| Crystal | Space group | Case | Functional | Remark | Result |
|---|---|---|---|---|---|
| theta-Al2O3 | - | Hf at the Al position adjacent to a vacant Al site, charge +1, spin 3/2, on the Al site with 4 O at a mean 1.77 Å and the Al site with 4 O at a mean 1.77 Å, about Cs symmetry, nucleus: Al with 4 O at 1.74 to 1.80 Å, 1.8 Å from the atom with the most spin, mean of 2 alike | PBEsol on HSE06 geometries | the ground state is unsure | quadrupole coupling constant C_Q(²⁷Al) -6.30 MHz; Voronoi spin population of the atom -0.002 electrons |
| wurtzite AlN | P6_3mc | B at the Al position adjacent to O at the N position, charge 0, spin 1/2, about Cs symmetry, nucleus: Al with 4 N at 1.89 to 1.92 Å, 3.11 Å from the atom with the most spin, mean of 2 alike | HSE06 hybrid DFT | - | quadrupole coupling constant C_Q(²⁷Al) 1.86 MHz; nuclear quadrupole coupling asymmetry η 0.47; Voronoi spin population of the atom 0.013 electrons; atomic s spin population ρ_s (PAW sphere) 0.003 electrons; atomic p spin population ρ_p (PAW sphere) 0.003 electrons; d-projected spin magnetization within the atom's PAW sphere 0.002 electrons |
| h-BN | P6_3/mmc | Al at the B position adjacent to a N-on-B antisite, at the measured lattice, charge +1, spin 1/2, about C1 symmetry, nucleus: Al with 4 N at 1.74 to 2.04 Å, part of the defect, 2.75 Å from the atom with the most spin | HSE06 hybrid DFT | the sign means little, as η is near 1 | quadrupole coupling constant C_Q(²⁷Al) 13.1 MHz; nuclear quadrupole coupling asymmetry η 0.93 |
| Si2N2O | Cmc21 | Al on Si's site next to O on N's site, charge -1, spin 1/2, about C1 symmetry, nucleus: Al with 2 O at 1.71 to 1.74 Å and 2 N at 1.83 to 1.84 Å, part of the defect, 3.65 Å from the atom with the most spin | r²SCAN on HSE06 geometries | this charge is never the stable one; the sign means little, as η is near 1 | quadrupole coupling constant C_Q(²⁷Al) -2.84 MHz |
| rutile GeO2 | P4_2/mnm | Al at the Ge position adjacent to N at the O position, charge +1, spin 1/2, about C1 symmetry, nucleus: Al with 5 O at 1.76 to 1.97 Å and 1 N at 1.89 Å, part of the defect, 1.89 Å from the atom with the most spin | DD-PBE0 on HSE06 geometries | this charge is never the stable one | quadrupole coupling constant C_Q(²⁷Al) 6.39 MHz; Voronoi spin population of the atom 0.000 electrons |